Relaxed structures from a DFT study of these cases:
- an O vacancy with added 2 H near the interface of amorphous Al2O3 on amorphous SiO2
- an O vacancy near the interface of amorphous Al2O3 on amorphous SiO2

They can include metastable forms and reference structures, such as a clean host or a free molecule. Learned potentials proposed many of the starting structures, and made any amorphous part.

A periodic cell (Al52H2O147Si35), relaxed in r2SCAN:
236
Lattice="11 0 0 0 11 0 0 0 24.3453" pbc="T T T"
Al 2.394 8.391 0.021
Al 5.364 0.976 0.119
Al 2.511 2.893 0.121
O 2.877 6.323 0.167
Si 7.141 7.396 0.223
O 4.202 8.674 0.327
O 1.061 1.932 0.357
Si 8.912 5.13 0.394
O 4.084 2.139 0.492
Al 6.006 4.792 0.559
O 2.402 10.27 0.587
Al 0.901 0.192 0.746
Al 10.528 2.785 0.832
O 7.659 4.328 1.117
O 6.079 6.521 1.149
O 9.448 1.516 1.163
Al 9.863 7.74 1.212
O 8.104 8.289 1.227
O 9.562 6.016 1.628
Al 3.857 9.969 1.602
O 5.146 0.166 1.726
O 2.644 3.685 1.75
O 1.869 7.973 1.672
Al 2.388 6.288 1.904
O 5.442 4.087 2.053
Al 4.177 2.927 2.165
O 10.923 3.522 2.386
O 0.631 10.832 2.493
Al 8.512 1.249 2.553
O 10.525 8.499 2.591
Al 7.419 9.073 2.808
O 7.502 10.816 2.771
O 1.199 5.516 2.939
Al 5.44 6.758 2.884
O 5.802 8.45 2.913
Al 1.265 9.157 2.865
Al 7.135 4.091 2.979
Al 10.324 5.125 2.983
O 7.088 2.252 3.083
O 3.696 6.412 3.146
Al 1.521 3.657 3.181
O 3.078 9.829 3.171
Al 5.933 0.837 3.253
O 4.423 1.966 3.617
O 8.759 4.367 3.67
Al 0.323 0.842 3.909
O 1.657 1.968 3.884
O 6.372 5.6 3.899
O 9.606 1.336 3.952
O 8.389 8.362 4.069
O 10.174 6.241 4.323
Al 10.2 7.97 4.325
O 2.771 4.039 4.416
O 0.982 8.531 4.511
Al 3.036 5.731 4.74
Al 3.866 10.252 4.677
O 5.551 10.792 4.671
Al 3.166 2.313 4.977
Al 9.123 5.163 5.335
Al 9.409 2.346 5.399
O 10.864 3.314 5.379
O 0.246 10.868 5.447
O 3 0.509 5.587
O 3.573 8.788 5.638
Al 6.216 5.926 5.734
O 4.41 5.674 5.783
Al 7.88 8.19 5.778
O 8.364 3.616 6.043
O 7.993 6.369 5.985
Al 1.881 8.306 5.967
O 2.006 6.561 6.079
O 6.097 7.72 6.14
O 7.975 10.011 6.093
O 9.83 8.322 6.184
Al 6.505 10.997 6.215
Al 9.691 10.389 6.448
Al 1.596 0.135 6.57
O 6.54 1.644 6.551
O 9.493 1.198 6.722
O 3.546 2.932 6.678
O 10.273 5.458 6.731
Al 4.748 8.52 6.917
Al 10.998 3.918 6.991
O 6.106 4.581 6.994
Al 7.083 3.138 7.122
Al 4.353 4.53 7.245
O 1.695 9.504 7.343
O 5.644 9.978 7.307
O 1.572 4.221 7.637
Al 9.82 6.904 7.614
O 1.268 1.437 7.688
Al 1.883 5.929 7.795
Al 2.523 2.792 8.233
O 10.106 10.461 8.201
Al 10.502 1.294 8.316
O 10.133 3.087 8.312
O 3.587 5.881 8.296
O 0.512 6.974 8.373
O 4.011 8.75 8.548
O 8.799 8.1 8.573
O 8.699 5.672 8.776
O 7.322 3.248 8.926
O 4.257 3.615 8.977
Al 2.44 9.406 9.004
Al 5.726 9.583 9.056
Al 8.947 3.989 9.261
Al 8.957 9.69 9.29
O 7.332 10.34 9.443
Al 7.79 6.99 9.498
O 6.241 7.887 9.674
O 5.066 0.085 9.793
O 1.906 2.733 9.913
Al 5.828 3.625 9.863
O 2.413 10.88 9.957
Al 3.74 5.344 10.106
O 1.794 5.439 10.088
Al 0.74 6.861 10.136
O 10.797 1.034 10.171
O 1.896 8.221 10.274
O 5.622 5.275 10.431
Al 6.641 0.602 10.644
Al 1.535 1.258 10.799
O 9.657 3.873 10.824
O 9.578 9.861 10.905
O 8.258 1.194 10.998
O 10.318 7.012 11.014
O 3.993 6.88 11.128
Si 9.644 0.436 11.247
O 5.921 2.419 11.173
Al 1.512 3.974 11.235
O 7.791 6.761 11.247
Al 3.977 10.86 11.154
Al 5.865 6.962 11.279
Si 2.914 8.001 11.607
O 3.301 4.19 11.665
O 3.642 9.347 11.898
O 2.993 1.039 12.047
Si 9.224 6.547 12.108
O 5.696 10.973 12.083
O 0.884 2.427 12.165
Si 9.122 4.301 12.294
O 7.518 4.034 12.413
O 0.86 5.028 12.517
H 8.641 9.158 12.456
O 10.179 0.696 12.746
Si 6.382 2.961 12.698
O 1.928 7.441 12.738
O 5.982 7.778 12.835
O 8.117 9.418 13.22
Si 10.745 2.107 13.326
Si 3.619 4.095 13.275
H 9.278 7.396 13.304
O 9.734 3.337 13.427
O 5.2 3.818 13.408
Si 1.584 6.045 13.515
O 6.812 1.686 13.614
Si 5.863 0.344 13.662
Si 3.037 1.269 13.676
Si 6.834 8.659 13.874
O 2.831 2.847 13.961
O 3.027 5.42 14
O 4.468 0.881 14.244
O 1.972 0.289 14.379
O 6.14 10.016 14.502
O 0.574 6.424 14.699
O 0.07 1.847 14.887
O 7.15 7.787 15.22
Si 0.955 0.691 15.582
O 0.144 10.425 16.122
Si 10.953 6.545 16.17
O 9.781 5.449 16.415
O 10.319 8.015 16.419
O 1.785 1.313 16.8
Si 6.892 7.861 16.814
O 1.147 6.297 17.215
O 5.408 7.31 17.17
Si 10.666 9.362 17.243
O 7.104 9.42 17.319
O 7.788 6.727 17.546
O 8.168 1.185 17.608
O 1.719 3.76 17.633
Si 8.838 5.526 17.742
O 3.233 8.359 17.889
O 8.205 4.017 17.951
Si 1.861 2.235 18.103
O 9.448 9.97 18.093
Si 7.968 10.59 18.09
Si 1.872 5.261 18.202
O 3.428 5.715 18.208
Si 4.238 7.132 18.239
O 0.741 9.001 18.376
Si 8.019 2.522 18.587
O 3.299 2.006 18.817
O 9.76 6.075 18.965
Si 2.22 9.005 18.961
O 0.745 1.755 19.203
O 6.53 2.297 19.223
O 2.617 10.52 19.259
O 7.286 10.775 19.561
O 1.133 5.261 19.656
O 4.734 7.258 19.799
Si 3.331 0.8 19.902
O 9.059 2.427 19.852
Si 6.336 0.963 20.148
O 4.832 0.418 20.213
Si 10.691 5.744 20.25
O 2.348 8.101 20.303
Si 0.805 1.405 20.803
O 9.757 4.701 21.049
Si 3.68 7.506 21.018
O 2.395 1.253 21.172
Si 9.583 3.137 21.226
O 0.001 0.093 21.268
O 0.006 6.839 21.361
O 0.066 2.592 21.608
O 6.628 1.345 21.66
O 3.384 6.18 21.884
O 4.32 8.61 22.012
O 9.922 8.973 22.117
O 8.546 2.865 22.434
Si 10.127 10.513 22.523
Si 0.024 7.872 22.59
O 8.706 0.254 22.705
Si 7.723 1.523 22.817
O 1.536 8.36 22.892
O 2.501 4.048 23.222
Si 3.436 5.349 23.27
Si 5.065 9.126 23.317
O 5.139 10.699 23.351
O 6.481 8.345 23.482
O 4.968 4.896 23.575
O 8.024 6.213 23.858
O 10.853 10.506 23.949
O 10.513 7.353 24.036
O 6.89 1.718 24.185
O 10.027 4.153 24.205

A periodic cell (Al52H2O147Si35, charge +2), relaxed in r2SCAN:
236
Lattice="11 0 0 0 11 0 0 0 24.3453" pbc="T T T"
Al 2.387 8.384 0.021
Al 5.375 1.001 0.103
Al 2.511 2.904 0.129
O 2.894 6.343 0.186
Si 7.119 7.387 0.248
O 4.189 8.71 0.346
O 1.057 1.951 0.372
Si 8.91 5.132 0.402
O 4.083 2.146 0.491
Al 6.018 4.781 0.576
O 2.352 10.278 0.595
Al 0.857 0.215 0.741
Al 10.529 2.79 0.851
O 9.46 1.514 1.192
O 7.672 4.324 1.155
O 6.068 6.51 1.188
Al 9.845 7.752 1.183
O 8.081 8.272 1.258
O 9.563 6.023 1.635
Al 3.821 10.027 1.574
O 5.133 0.203 1.73
O 1.867 7.98 1.687
O 2.668 3.679 1.782
Al 2.402 6.305 1.917
O 5.459 4.068 2.08
Al 4.196 2.9 2.165
O 10.933 3.51 2.428
O 0.598 10.877 2.499
Al 8.503 1.211 2.552
O 10.493 8.53 2.561
Al 1.24 9.204 2.818
O 7.48 10.79 2.786
Al 5.452 6.748 2.911
Al 7.418 9.041 2.852
Al 7.141 4.065 2.979
Al 10.351 5.135 2.96
O 1.222 5.508 2.954
O 5.802 8.433 2.99
O 7.096 2.232 3.114
Al 5.938 0.829 3.245
Al 1.549 3.656 3.19
O 3.708 6.397 3.181
O 3.06 9.903 3.158
O 4.421 1.981 3.663
O 8.764 4.34 3.708
Al 0.304 0.886 3.917
O 1.686 1.966 3.897
O 9.555 1.276 3.983
O 6.372 5.576 3.956
O 8.37 8.331 4.133
O 10.169 6.254 4.301
Al 10.185 7.994 4.283
O 2.752 4.041 4.516
O 0.967 8.579 4.459
Al 3.845 10.331 4.649
O 5.54 10.843 4.706
Al 3.052 5.738 4.755
Al 3.156 2.332 5.01
Al 9.124 5.171 5.282
Al 9.362 2.233 5.441
O 10.886 3.069 5.47
O 0.224 10.875 5.456
O 3.554 8.852 5.605
O 3.006 0.559 5.661
Al 6.21 5.927 5.753
O 4.379 5.741 5.892
Al 7.903 8.213 5.893
Al 1.864 8.331 5.893
O 1.922 6.585 5.981
O 8.055 6.344 6.075
O 6.116 7.71 6.135
O 7.987 10.046 6.059
Al 6.543 0.05 6.194
O 8.493 3.62 6.179
O 9.893 8.352 6.155
Al 9.701 10.304 6.461
Al 1.567 0.108 6.552
O 6.621 1.675 6.66
O 10.373 5.436 6.663
O 9.462 1.11 6.812
Al 4.774 8.574 6.816
O 3.494 2.988 6.909
Al 10.752 3.784 7.019
O 6.098 4.602 7.037
Al 7.132 3.196 7.208
O 1.631 9.472 7.325
O 5.721 9.998 7.305
Al 4.307 4.621 7.377
Al 9.639 6.817 7.485
Al 1.508 5.87 7.562
O 1.306 4.14 7.687
O 1.154 1.304 7.757
O 8.343 8.034 8.082
Al 2.209 2.716 8.158
O 3.155 5.796 8.289
O 9.948 10.313 8.311
Al 10.396 1.178 8.376
O 0.295 6.96 8.437
O 3.98 8.804 8.434
O 10.082 2.987 8.484
O 8.822 5.702 8.798
O 7.436 3.344 9.007
Al 2.401 9.345 8.954
Al 5.557 9.619 9.003
Al 8.858 9.311 9.248
O 4.583 4.126 9.252
Al 7.574 6.864 9.344
Al 9.052 4.057 9.42
O 6.077 7.966 9.622
O 5.085 0.223 9.716
O 7.285 10.149 9.718
O 2.008 2.695 9.933
Al 6.14 4.021 9.999
Al 3.345 5.185 10.027
O 2.438 10.782 9.989
O 10.857 0.949 10.213
Al 0.655 6.843 10.168
O 1.98 8.082 10.198
O 1.545 5.342 10.275
O 6.607 5.685 10.427
O 8.455 7.901 10.519
H 7.174 9.634 10.54
Al 6.546 0.933 10.609
Al 1.625 1.208 10.827
O 8.289 1.18 10.796
O 9.736 4.198 11.01
O 4.027 6.595 11.01
O 9.634 9.845 11.015
Al 4.02 10.782 11.099
Si 9.656 0.493 11.24
O 6.063 2.665 11.209
Al 5.738 7.112 11.153
Al 1.396 3.922 11.404
O 10.738 7.44 11.493
Si 3.011 7.828 11.486
O 3.975 9.089 11.554
O 3.208 4.114 11.749
Si 9.447 8.309 11.736
O 5.759 0.071 11.971
O 3.029 0.827 12.128
O 0.896 2.326 12.201
Si 9.234 4.469 12.543
O 7.624 4.183 12.587
O 6.321 7.792 12.623
O 0.821 4.955 12.72
O 2.186 7.335 12.747
O 10.037 0.721 12.774
Si 6.464 3.124 12.791
H 9.377 5.829 13.031
O 8.787 8.413 13.177
Si 3.622 4.018 13.341
Si 10.755 2.059 13.394
O 5.237 3.963 13.402
O 9.786 3.308 13.509
Si 6.084 0.311 13.556
O 6.832 1.765 13.594
Si 1.615 6.028 13.604
Si 3.209 1.042 13.771
Si 7.237 8.463 13.773
O 3.092 2.631 14.012
O 6.95 10.062 14.031
O 2.986 5.277 14.132
O 4.64 0.458 14.246
O 2.103 0.155 14.512
O 0.628 6.61 14.712
O 0.17 1.735 14.893
O 7.126 7.752 15.196
Si 1.053 0.625 15.673
Si 10.968 6.589 16.188
O 0.195 10.399 16.206
O 9.805 5.466 16.364
O 10.29 8.031 16.478
O 1.854 1.326 16.848
Si 6.909 7.859 16.819
O 1.17 6.302 17.203
O 5.417 7.354 17.169
O 7.158 9.433 17.244
Si 10.673 9.35 17.331
O 7.8 6.707 17.509
O 8.185 1.184 17.595
O 1.753 3.775 17.639
Si 8.862 5.51 17.706
O 8.227 4.003 17.902
O 3.251 8.396 17.919
Si 7.98 10.598 18.093
Si 1.891 2.264 18.153
Si 1.898 5.28 18.206
O 3.45 5.744 18.201
O 9.458 9.981 18.159
Si 4.254 7.163 18.256
O 0.744 8.958 18.447
Si 8.025 2.524 18.577
O 3.317 2.032 18.878
O 9.785 6.059 18.921
Si 2.234 9.016 19.009
O 0.756 1.783 19.226
O 6.53 2.292 19.197
O 2.591 10.544 19.29
O 7.254 10.768 19.537
O 1.155 5.284 19.654
O 9.054 2.444 19.848
O 4.764 7.27 19.809
Si 3.327 0.81 19.948
Si 6.325 0.969 20.139
O 4.828 0.409 20.235
Si 10.702 5.759 20.229
O 2.377 8.101 20.335
Si 0.802 1.418 20.829
O 9.771 4.721 21.033
Si 3.712 7.505 21.034
O 2.389 1.264 21.215
Si 9.58 3.159 21.221
O 0.001 0.098 21.277
O 10.994 6.877 21.322
O 6.626 1.371 21.646
O 0.05 2.6 21.627
O 3.416 6.182 21.902
O 4.324 8.618 22.033
O 9.895 8.986 22.12
O 8.532 2.91 22.427
Si 10.107 10.525 22.521
Si 10.998 7.879 22.575
O 8.7 0.292 22.696
Si 7.719 1.56 22.801
O 1.506 8.358 22.91
O 2.487 4.074 23.25
Si 3.445 5.357 23.288
Si 5.066 9.139 23.334
O 5.147 10.711 23.362
O 6.47 8.342 23.512
O 4.966 4.882 23.607
O 7.987 6.193 23.881
O 10.469 7.328 24.009
O 10.813 10.508 23.96
O 6.894 1.755 24.18
O 10.03 4.155 24.23

A periodic cell (Al52H2O147Si35, charge +2), relaxed in r2SCAN:
236
Lattice="11 0 0 0 11 0 0 0 24.3453" pbc="T T T"
Al 2.392 8.383 0.02
Al 5.37 0.993 0.12
Al 2.523 2.907 0.12
O 2.883 6.338 0.165
Si 7.143 7.411 0.23
O 4.196 8.694 0.336
O 1.071 1.953 0.372
Si 8.925 5.149 0.404
O 4.094 2.157 0.508
Al 6.027 4.81 0.574
O 2.371 10.275 0.597
Al 0.877 0.214 0.748
Al 10.543 2.809 0.84
O 7.681 4.346 1.149
O 9.48 1.531 1.192
O 6.091 6.54 1.173
Al 9.87 7.76 1.193
O 8.109 8.303 1.235
O 9.575 6.037 1.642
Al 3.839 10.007 1.58
O 5.151 0.178 1.732
O 1.873 7.972 1.68
O 2.664 3.724 1.751
Al 2.408 6.293 1.902
O 5.465 4.113 2.082
Al 4.196 2.953 2.165
O 10.941 3.556 2.399
O 0.624 10.858 2.505
Al 8.523 1.259 2.562
O 10.526 8.523 2.575
Al 7.435 9.089 2.805
Al 1.27 9.186 2.837
O 7.507 10.832 2.779
Al 5.469 6.766 2.899
Al 7.16 4.1 2.989
Al 10.348 5.158 2.991
O 1.233 5.542 2.99
O 5.835 8.452 2.983
O 7.106 2.266 3.113
O 3.724 6.422 3.146
Al 5.945 0.853 3.244
Al 1.545 3.674 3.174
O 3.086 9.857 3.165
O 4.431 1.983 3.621
O 8.786 4.372 3.709
Al 0.323 0.868 3.913
O 1.667 1.985 3.885
O 6.404 5.615 3.946
O 9.598 1.336 3.982
O 8.408 8.411 4.094
O 10.167 6.279 4.333
Al 10.206 8.008 4.3
O 2.789 4.048 4.429
O 0.97 8.582 4.497
Al 3.043 5.745 4.705
Al 3.883 10.289 4.657
O 5.568 10.848 4.7
Al 3.169 2.327 4.966
Al 9.126 5.193 5.336
Al 9.41 2.347 5.418
O 10.901 3.237 5.458
O 0.244 10.896 5.475
O 3.014 0.531 5.598
O 3.573 8.822 5.625
O 4.401 5.697 5.802
Al 6.22 5.941 5.759
Al 7.876 8.227 5.78
Al 1.884 8.341 5.927
O 1.994 6.593 6.039
O 8.392 3.64 6.091
O 8.029 6.405 6.067
Al 6.506 0.043 6.242
O 6.107 7.727 6.169
O 9.844 8.357 6.213
O 7.975 10.033 6.16
Al 9.707 10.396 6.46
Al 1.611 0.152 6.566
O 6.558 1.661 6.722
O 3.525 2.955 6.697
O 10.318 5.461 6.717
O 9.49 1.203 6.768
Al 4.739 8.537 6.891
Al 10.963 3.899 7.038
O 6.095 4.611 7.064
Al 7.121 3.185 7.184
Al 4.322 4.551 7.236
O 1.687 9.51 7.343
O 5.631 9.99 7.301
Al 9.797 6.914 7.553
O 1.27 1.421 7.729
O 1.527 4.223 7.71
Al 1.812 5.944 7.7
Al 2.506 2.791 8.231
Al 10.506 1.304 8.313
O 3.488 5.879 8.308
O 10.095 10.475 8.27
O 10.132 3.082 8.418
O 0.475 6.972 8.392
O 8.783 8.094 8.599
O 4.002 8.751 8.55
O 8.748 5.668 8.767
O 7.363 3.323 9.008
O 4.21 3.636 9.013
Al 2.42 9.386 8.991
Al 5.679 9.595 9.029
Al 8.888 9.696 9.237
Al 9.006 4.036 9.385
Al 7.728 6.939 9.4
O 7.298 10.339 9.463
O 5.021 0.139 9.723
O 6.223 7.888 9.654
Al 5.809 3.664 9.832
O 1.91 2.688 9.939
O 2.407 10.836 9.997
Al 3.666 5.329 10.08
Al 0.671 6.884 10.142
O 10.826 1.023 10.23
O 1.716 5.448 10.222
O 1.86 8.219 10.299
O 5.559 5.277 10.425
Al 6.601 0.682 10.519
O 8.246 1.3 10.835
Al 1.597 1.22 10.852
O 9.923 4.14 10.904
O 9.503 9.958 10.985
O 7.753 6.587 11.133
O 3.954 6.846 11.117
O 10.295 7.26 11.119
Al 3.99 10.806 11.123
O 5.949 2.484 11.17
Al 1.46 3.922 11.193
Al 5.809 6.936 11.204
Si 9.613 0.637 11.253
Si 2.892 7.967 11.606
O 3.184 4.128 11.759
H 9.301 9.379 11.751
O 3.674 9.29 11.897
O 5.767 10.946 11.944
O 3.039 0.939 12.113
Si 9.071 6.824 12.089
O 0.902 2.406 12.23
Si 9.918 4.691 12.445
O 0.637 5.022 12.547
O 7.528 4.123 12.581
Si 6.351 2.99 12.704
O 1.939 7.34 12.749
O 9.998 0.825 12.792
O 6.04 7.686 12.784
O 8.629 8.059 13.078
H 7.295 4.843 13.18
Si 3.566 3.958 13.339
Si 10.759 2.14 13.409
O 5.184 3.88 13.402
Si 6.07 0.206 13.514
O 9.851 3.471 13.504
O 6.788 1.683 13.553
Si 1.498 6.026 13.587
Si 3.2 1.016 13.761
Si 7.117 8.345 13.777
O 6.979 9.973 13.994
O 3.068 2.6 14.075
O 2.805 5.2 14.081
O 4.622 0.385 14.211
O 2.052 0.155 14.477
O 0.408 6.438 14.664
O 0.141 1.779 14.91
O 7.107 7.702 15.245
Si 1.02 0.631 15.652
Si 10.861 6.548 16.2
O 0.151 10.403 16.173
O 9.675 5.467 16.408
O 10.267 8.027 16.446
O 1.835 1.295 16.84
Si 6.846 7.864 16.85
O 1.116 6.25 17.138
O 5.346 7.352 17.148
O 7.083 9.444 17.254
Si 10.635 9.355 17.303
O 8.127 1.194 17.608
O 1.725 3.747 17.621
O 7.72 6.735 17.603
Si 8.772 5.527 17.778
O 3.18 8.384 17.9
O 8.146 4.02 17.971
Si 1.872 2.237 18.143
O 9.406 9.977 18.112
Si 7.928 10.602 18.091
Si 1.849 5.256 18.177
O 3.394 5.738 18.173
Si 4.191 7.159 18.241
O 0.696 8.966 18.433
Si 7.974 2.52 18.611
O 3.3 2.014 18.868
O 9.745 6.09 18.946
Si 2.186 9.016 19.003
O 0.735 1.769 19.218
O 6.487 2.279 19.241
O 2.564 10.539 19.282
O 7.23 10.756 19.549
O 1.107 5.277 19.622
O 4.715 7.269 19.785
Si 3.306 0.799 19.948
O 9.029 2.425 19.857
Si 6.299 0.946 20.17
Si 10.673 5.755 20.241
O 4.8 0.389 20.253
O 2.344 8.106 20.331
Si 0.783 1.415 20.825
O 9.733 4.709 21.023
Si 3.684 7.513 21.029
O 2.369 1.262 21.209
Si 9.558 3.147 21.228
O 10.983 0.097 21.274
O 10.998 6.848 21.346
O 0.038 2.604 21.617
O 6.617 1.333 21.674
O 3.403 6.182 21.887
O 4.327 8.617 22.017
O 9.91 8.975 22.125
O 8.521 2.888 22.437
Si 10.112 10.515 22.531
Si 0.017 7.874 22.584
O 8.701 0.27 22.715
Si 7.716 1.535 22.824
O 1.526 8.362 22.897
O 2.511 4.059 23.223
Si 3.45 5.357 23.274
Si 5.062 9.141 23.325
O 5.122 10.714 23.363
O 6.48 8.364 23.496
O 4.977 4.905 23.601
O 8.017 6.218 23.873
O 10.505 7.334 24.024
O 10.833 10.507 23.962
O 6.897 1.732 24.202
O 10.034 4.169 24.212

A periodic cell (Al52H2O147Si35, charge +2), relaxed in r2SCAN:
236
Lattice="11 0 0 0 11 0 0 0 24.3453" pbc="T T T"
Al 2.386 8.389 0.006
Al 5.367 1.014 0.104
Al 2.507 2.908 0.123
O 2.886 6.33 0.17
Si 7.145 7.421 0.223
O 4.186 8.708 0.327
O 1.052 1.963 0.378
Si 8.941 5.173 0.43
O 4.072 2.153 0.509
Al 6.038 4.805 0.563
O 2.349 10.286 0.585
Al 0.852 0.226 0.738
Al 10.541 2.837 0.862
O 6.083 6.544 1.148
O 9.486 1.554 1.217
O 7.693 4.368 1.17
Al 9.883 7.762 1.179
O 8.122 8.31 1.222
Al 3.834 10.042 1.546
O 5.163 0.191 1.713
O 9.584 6.051 1.686
O 1.848 7.972 1.655
O 2.639 3.72 1.761
Al 2.398 6.304 1.899
O 5.462 4.098 2.057
Al 4.181 2.958 2.163
O 10.939 3.602 2.422
O 0.625 10.883 2.502
Al 8.527 1.292 2.584
O 10.523 8.547 2.555
Al 7.458 9.107 2.782
Al 1.28 9.206 2.803
O 7.529 10.851 2.785
Al 5.452 6.785 2.862
Al 7.146 4.119 2.993
O 5.869 8.454 2.961
O 7.101 2.283 3.118
Al 10.322 5.17 3.063
O 1.266 5.572 3.073
O 3.713 6.454 3.125
O 3.08 9.876 3.128
Al 5.944 0.861 3.231
Al 1.542 3.695 3.201
O 4.411 1.976 3.614
O 8.757 4.399 3.766
Al 0.316 0.868 3.916
O 6.357 5.616 3.901
O 9.617 1.404 4.003
O 1.611 2.03 3.971
O 8.433 8.447 4.093
Al 10.225 8.034 4.275
O 2.819 4.054 4.423
O 10.18 6.301 4.411
O 0.987 8.592 4.451
Al 3.864 10.298 4.628
O 5.559 10.795 4.634
Al 2.968 5.776 4.667
Al 3.175 2.347 4.981
Al 9.411 2.441 5.423
Al 9.114 5.227 5.419
O 10.802 3.507 5.492
O 0.265 10.913 5.471
O 3.034 0.554 5.594
O 3.517 8.841 5.593
Al 6.159 5.959 5.692
Al 7.774 8.219 5.721
O 4.339 5.741 5.766
Al 1.839 8.38 5.921
O 7.938 6.436 5.985
O 1.939 6.629 6.077
O 6.028 7.755 6.091
O 8.373 3.675 6.172
O 9.983 8.461 6.186
O 7.97 9.997 6.18
Al 6.481 10.997 6.172
Al 9.71 10.424 6.439
O 6.536 1.651 6.469
Al 1.632 0.187 6.565
O 9.525 1.239 6.733
O 3.504 2.994 6.723
O 10.171 5.606 6.922
Al 4.671 8.534 6.857
O 6.055 4.617 6.981
Al 6.998 3.147 7.08
Al 10.899 4.049 7.126
Al 4.304 4.6 7.205
O 5.552 10.006 7.237
O 1.661 9.551 7.349
Al 10.068 7.232 7.513
O 1.279 1.466 7.721
O 1.504 4.301 7.738
Al 1.898 6.008 7.767
Al 10.522 1.308 8.278
Al 2.484 2.855 8.256
O 3.586 5.961 8.276
O 10.061 10.488 8.269
O 10.107 3.092 8.441
O 0.606 7.085 8.47
O 3.947 8.773 8.515
O 8.843 8.042 8.573
O 7.185 3.102 8.9
O 4.204 3.723 9.031
Al 2.386 9.401 9.012
Al 5.611 9.588 8.964
O 8.514 5.455 9.069
Al 8.823 9.713 9.213
Al 8.778 3.823 9.315
Al 7.679 6.911 9.311
O 7.216 10.312 9.336
O 6.169 7.872 9.516
O 4.978 0.148 9.697
Al 5.78 3.669 9.863
O 1.951 2.736 9.981
O 2.376 10.851 10.018
Al 3.783 5.417 10.059
O 10.836 1.137 10.17
O 1.87 5.463 10.17
Al 0.807 6.879 10.246
Al 6.573 0.664 10.433
O 5.694 5.332 10.411
O 1.938 8.25 10.368
O 8.265 1.124 10.554
Al 1.613 1.25 10.863
O 9.457 3.363 11.041
O 9.188 9.397 11.003
Si 9.622 1.64 11.129
O 4.047 6.902 11.125
O 7.848 7.026 11.08
Al 4.002 10.831 11.134
O 5.993 2.519 11.206
Al 5.893 7.032 11.207
O 10.454 7.214 11.229
Al 1.681 3.981 11.291
H 8.995 10.108 11.633
Si 9.086 7.827 11.74
Si 2.975 7.999 11.674
O 3.394 4.141 11.784
O 3.739 9.337 11.943
O 5.832 10.963 11.914
O 3.081 0.992 12.099
O 0.924 2.375 12.254
H 9.502 5.641 12.378
Si 9.154 4.266 12.515
O 0.876 4.995 12.484
O 9.819 1.115 12.637
O 7.57 4.11 12.628
Si 6.397 3.019 12.756
O 2.035 7.368 12.804
O 6.087 7.774 12.789
O 8.688 8.175 13.247
Si 3.658 4.009 13.403
Si 6.124 0.24 13.492
O 6.893 1.686 13.531
Si 10.805 2.152 13.467
O 5.26 3.852 13.527
Si 1.558 5.984 13.555
Si 3.243 1.071 13.749
O 9.931 3.49 13.671
Si 7.135 8.383 13.844
O 3.061 2.646 14.075
O 2.927 5.261 14.125
O 6.974 10.011 14.053
O 4.682 0.481 14.175
O 2.138 0.149 14.459
O 0.471 6.389 14.652
O 0.124 1.609 14.91
O 7.085 7.716 15.289
Si 1.097 0.538 15.653
Si 10.898 6.487 16.163
O 0.285 10.28 16.175
O 9.699 5.421 16.398
O 10.289 7.96 16.448
O 1.873 1.265 16.827
Si 6.85 7.839 16.891
O 1.129 6.196 17.145
O 5.358 7.305 17.184
Si 10.667 9.282 17.299
O 7.075 9.416 17.316
O 8.14 1.173 17.608
O 1.705 3.694 17.647
O 7.749 6.712 17.614
Si 8.796 5.496 17.762
O 3.157 8.296 17.896
O 8.155 3.995 17.958
Si 1.878 2.184 18.148
O 9.435 9.967 18.052
Si 7.953 10.582 18.099
Si 1.856 5.208 18.185
O 3.409 5.666 18.191
Si 4.19 7.094 18.252
O 0.681 8.908 18.479
Si 7.985 2.502 18.603
O 3.303 1.977 18.885
O 9.761 6.036 18.948
Si 2.188 8.963 18.999
O 0.741 1.673 19.206
O 6.498 2.26 19.232
O 2.608 10.485 19.229
O 1.131 5.252 19.64
O 7.287 10.755 19.576
O 4.715 7.234 19.795
Si 3.324 0.738 19.936
O 9.042 2.417 19.852
O 4.826 0.351 20.244
Si 6.319 0.932 20.168
Si 10.691 5.728 20.241
O 2.35 8.092 20.35
Si 0.786 1.342 20.816
Si 3.692 7.498 21.034
O 9.772 4.684 21.053
O 2.369 1.158 21.201
Si 9.592 3.119 21.222
O 10.95 0.053 21.294
O 10.998 6.846 21.33
O 0.074 2.563 21.591
O 6.615 1.352 21.672
O 3.404 6.177 21.901
O 4.334 8.613 22.015
O 9.871 8.937 22.167
O 8.573 2.849 22.445
Si 0.006 7.846 22.583
Si 10.076 10.482 22.551
O 8.66 0.23 22.737
Si 7.718 1.53 22.822
O 1.505 8.366 22.895
O 2.504 4.057 23.226
Si 3.453 5.347 23.28
Si 5.063 9.151 23.317
O 5.113 10.725 23.359
O 6.483 8.381 23.497
O 4.979 4.888 23.597
O 8.03 6.227 23.884
O 10.519 7.277 24.026
O 10.796 10.488 23.986
O 6.893 1.759 24.194
O 10.042 4.191 24.23
